Computed values

When Cu6SnZn (P-6m2) is calculated with DFT (PBEsol), the density ρ is 9.17 g/cm^3 and the density of states at the Fermi energy is 0.32 per eV per atom. When N2Ra2Zn (I4/mmm) is calculated with r²SCAN+rVV10, the density ρ is 7.55 g/cm^3, the energy above the lowest-energy combination of other phases is -56 meV atom⁻¹ and the energy of cohesion is 3.42 eV atom⁻¹. When BrCl2In3 (Cm) is calculated with r2SCAN meta-GGA, the density ρ is 4.18 g/cm^3, the energy above the lowest-energy combination of other phases is 57 meV atom⁻¹ and the energy of cohesion is 2.71 eV atom⁻¹. When Ba2Ru (Fm-3m) (NSP calculation) is calculated with r²SCAN+rVV10, the density ρ is 6.24 g/cm^3, the energy of cohesion is 3.28 eV atom⁻¹ and the density of states at the Fermi energy is 0.316 per eV per atom. We ran r2SCAN meta-GGA on Cu2GaPt3 (C2/m) and found that its density ρ is 15.37 g/cm^3, its energy above the lowest-energy combination of other phases is 207 meV atom⁻¹, its energy of cohesion is 4.82 eV atom⁻¹ and its density of states at the Fermi energy is 0.51 per eV per atom. We ran r2SCAN meta-GGA on gugiaite (BeCa2O7Si2) and found that its density ρ is 3.12 g/cm^3, its energy above the lowest-energy combination of other phases is -11 meV atom⁻¹ and its energy of cohesion is 6.34 eV atom⁻¹. As measured, it has a density of 3.03 g/cm³ (gugiaite). When B2Ga3Mo2 (Cmmm) is calculated with r²SCAN+rVV10, the density ρ is 7.38 g/cm^3, the energy of cohesion is 4.95 eV atom⁻¹ and the density of states at the Fermi energy is 0.534 per eV per atom. We ran r2SCAN meta-GGA on CuKS2Zn (I-4m2) and found that its density ρ is 3.86 g/cm^3, its energy above the lowest-energy combination of other phases is 21 meV atom⁻¹ and its energy of cohesion is 3.33 eV atom⁻¹. As measured, CuKS2Zn (tetragonal, I4/mmm) has a density of 3.78 g/cm³ (calculated from X-ray cell).